Computed values

With DFT (PBEsol), we obtain for a Te-on-Se substitution (Te_Se) (4-fold site) in Bi2O10Se3 (C2/c) (1 of 6 replaced) a ΔE_sub of 0.27 eV. With DFT (PBEsol), we obtain for a Mn-on-Zr substitution (Mn_Zr) in La2O7Zr2 (Fd-3m) (1 of 8 replaced) a ΔE_sub of 5.69 eV.